First-principles data

| Formula | Space group | Case | Theory | Remark | ΔEf [eV] |
|---|---|---|---|---|---|
| InAl6Sb7 (indium aluminum antimonide) | R3m, No. 160 | v_Sb× (site 6 of 7), 42-site supercell, all Δμ = 0 relative to the elemental phases | r2SCAN | - | 3.89 |
| Sc4SbTe4 | C2/m, No. 12 | v_Te× (4-fold site), 27-site supercell, all Δμ = 0 relative to the elemental phases | r2SCAN+rVV10 | doubtful: it includes the strain energy of another functional's geometry | 3.90 |
| La2Ni4GeSi3 | P-4m2 | neutral Ni vacancy (site 1 of 3), 30-atom cell, from the pure elements | MACE-MPA-0 (machine-learned potential) | - | 1.69 |
| Ta-Ir-Co-Al compound TaIrCoAl | P4mm, No. 99 | v_Al×, 32-site supercell, all Δμ = 0 relative to the elemental phases | AM05 | doubtful: it includes the strain energy of another functional's geometry | 3.87 |
| In6GaAlN8 (indium gallium aluminum nitride) | Pm, No. 6 | v_In× (site 4 of 6), 32-site supercell, all Δμ = 0 relative to the elemental phases | r2SCAN+D4 | doubtful: it includes the strain energy of another functional's geometry | 6.43 |
| CaLa2In9 | P4/mmm | neutral In vacancy (site 2 of 4), 24-atom cell, from the pure elements | PET-OMat-S (machine-learned potential) | - | 1.28 |
| LuWO4Cl | P-1, No. 2 | v_Lu×, 42-site supercell, all Δμ = 0 relative to the elemental phases | HSE06 | doubtful: it includes the strain energy of another functional's geometry | 13.55 |
| SrPd3Si (strontium palladium silicide) | P4/nmm, No. 129 | v_Sr×, 40-site supercell, all Δμ = 0 relative to the elemental phases | r2SCAN | doubtful | 4.23 |
| ordered CdS0.2Te0.8 | Cm, No. 8 | v_Cd× (site 3 of 5), 30-site supercell, all Δμ = 0 relative to the elemental phases | r2SCAN | - | 2.95 |
| Hf4MoC5 (hafnium molybdenum carbide) | R-3m, No. 166 | v_C× (site 2 of 3), 30-site supercell, all Δμ = 0 relative to the elemental phases | r2SCAN | - | 1.78 |
| AgInGeO4 | I-4, No. 82 | v_Ge×, 28-site supercell, all Δμ = 0 relative to the elemental phases | MACE-MPA-0 (machine-learned potential) | - | 8.76 |
| Ti-Mn compound TiMn2 | Fd-3m, No. 227 | v_Ti×, Mn-rich case, periodic cell with 24 atoms | r2SCAN | doubtful | 5.01 |
| Zn8S3Se3Te2 | P3m1, No. 156 | v_S× (site 2 of 3), 48-site supercell, all Δμ = 0 relative to the elemental phases | HSE06 | doubtful: it includes the strain energy of another functional's geometry | 3.96 |
| BaMg8Al4 | I4/mmm | neutral Mg vacancy (10-fold site), 52-atom cell, from the pure elements | HSE06 | doubtful: it includes the strain energy of another functional's geometry | 0.90 |
| Ca-Ag-Ga compound CaAg3Ga2 | P6/mmm, No. 191 | v_Ga×, 36-site supercell, all Δμ = 0 relative to the elemental phases | HSE06 | doubtful: it includes the strain energy of another functional's geometry | 0.70 |
| In5Ga3TeSe7 | P3m1 | neutral Te-on-Ga antisite (site 2 of 3), 48-atom cell, from the pure elements | r2SCAN+D4 | doubtful: it includes the strain energy of another functional's geometry | 2.53 |